First-principles data

r2SCAN+rVV10 run on SiPF₇(011̄) slab [P1, No. 1] finished: γ_surf = 0.11 J m-2